DFT results

1. trigonal Ti2VCN2 (P3m1, trigonal), neutral Ti vacancy (Vac_Ti) (next to 6 N), 24-site supercell, all Δμ = 0 relative to the elemental phases: DFT-r2SCAN (remark: doubtful: it includes the strain energy of another functional's geometry) formation energy 3.36 eV
2. orthorhombic BeNi3Al2(010) surface (Cmmm, orthorhombic), slab thickness = 12.0 Å: PW91 work function 4.51 eV
3. orthorhombic GaAlAsSb (Pmm2, orthorhombic), substitutional Cd impurity at the Ga site (Cd_Ga), 1 in every 8 substituted: DFT-PBE (remark: doubtful) substitution energy 0.71 eV
4. Sb2STe2 (R3m), sheet, 1 layer: r2SCAN+rVV10 (remark: doubtful) ionization energy 4.97 eV
5. orthorhombic Rh2Co3CuNi2 (Fmm2, orthorhombic): PET-OMat-S (machine-learned potential) formation energy 0.08 eV/atom
6. monoclinic Ru2CuAl6 (C2/m, monoclinic): PET-MAD-S 1.6 (machine-learned potential) (remark: without LO-TO splitting) highest zone-center phonon frequency 424 cm-1
7. ScCoTe (F-43m): DFT-PBEsol calculated smallest direct gap 1.192 eV
8. GaInSb2 (P3m1), (11-20) surface, 4.5 Å film: LAK (remark: doubtful: it includes the strain energy of another functional's geometry) surface energy 0.34 J/m2